Formula  Case  Method  Remark  Thermodynamic transition level ε(+2/0) referenced to the valence band maximum of monoclinic HfO₂ [eV]  (+2/0) CTL below the CBM of m-HfO₂ [eV]  +2/0 CTL referenced to the VBM of amorphous SiO₂ [eV]  (+2/0) charge transition level below the CBM of amorphous SiO₂ [eV]
Si on Hf's site near the interface of monoclinic HfO2(001) on amorphous SiO2  site bonded to 7 O atoms, 1.3 Å on the monoclinic HfO₂ side of interface 1  HSE  one site in one model; involves a charge at which the stack's own anions bond to each other; this method missed its lab check  1.21  4.47  1.76  5.71